## USiS (space group P4/nmm), (100) surface, 9.3 Å film
DFT (r2SCAN) results
theoretical energy band gap: 0.00 eV

## La₃SnSb₂(100) (space group Immm), 9.0 Å thick film
hybrid DFT (HSE06) results
remark: doubtful
theoretical energy band gap: 0.22 eV

## rhombohedral CaC₆(101̄0), 6.2 Å thick film
HSEsol results
theoretical energy band gap: 0.00 eV
measured: bulk CaC6 (R-3m): band gap 0 eV (a metal, no gap)

## Ca₄SnGeTe₆ (space group C2/m)
DFT (PBEsol) results
theoretical energy band gap: 1.06 eV

## BaHfAs₂ (space group C2/m)
hybrid DFT (HSE06) results
theoretical energy band gap: 0.00 eV

## RbScHgBr₆(112̄0) (space group P312), 3.5 Å thick film
HSEsol results
theoretical energy band gap: 4.29 eV

## Li₂ReBr₆ (space group P3̄1m), nanosheet, 2 layers thick
HISS results
remark: not the ground state
theoretical energy band gap: 3.47 eV

## AuO (space group P2₁/c)
DFT (r2SCAN) results
theoretical energy band gap: 0.31 eV

## NbVCo₂ (space group P4/mmm)
HISS results
theoretical energy band gap: 0.00 eV

## Pt₃Sn₂SeS₉ (space group Cm), nanosheet, 1 layer thick
optB88-vdW results
theoretical energy band gap: 1.01 eV

## GeSi₂(101) (space group I4₁/amd), H-terminated 15.2 Å slab
HSE12s results
theoretical energy band gap: 1.47 eV

## Pt₆Cu₅Sb (space group Immm)
hybrid DFT (HSE06) results
theoretical energy band gap: 0.00 eV